{"formula": "wurtzite ILi", "xc": "the RPA on a second structure type (on r²SCAN's orbitals)", "ΔE_RPA (rock salt − this phase) [meV/atom]": 16}